DFT results

We ran DFT-LDA on Al5InAs6 [P31m] (remark: doubtful: it includes the strain energy of another functional's geometry) and found that its mixing energy relative to InAs and AlAs in the P63mc structure is 1.016 meV atom⁻¹.